Computed values

Compound, Symmetry, Functional, Result
Y₂CoSe, Cmcm, DFT-r2SCAN, resistivity times mean free path along worst axis 122 ×10⁻¹⁶ Ω m²
Dy₂Al₃Si₂, C2/m, DFT-r2SCAN, resistivity times mean free path along worst axis 22.6 ×10⁻¹⁶ Ω m²
VFe₆Ge, P4/mmm, DFT-r2SCAN, resistivity times mean free path along worst axis 15.9 ×10⁻¹⁶ Ω m²; spin polarisation of current 51 %
Sc2Mg3Zn2, Cmmm, DFT-r2SCAN, resistivity times mean free path along worst axis 44.0 ×10⁻¹⁶ Ω m²
MoRh₂Ir, Cmcm, DFT-r2SCAN, resistivity times mean free path along worst axis 10.9 ×10⁻¹⁶ Ω m²
La2AuZn3, Pmm2, DFT-r2SCAN, resistivity times mean free path along worst axis 16.5 ×10⁻¹⁶ Ω m²
Hf2PdPt, Amm2, DFT-r2SCAN, resistivity times mean free path along worst axis 20.5 ×10⁻¹⁶ Ω m²
RhTi₂Te₄, C2/m, DFT-r2SCAN, resistivity times mean free path along worst axis 75.5 ×10⁻¹⁶ Ω m²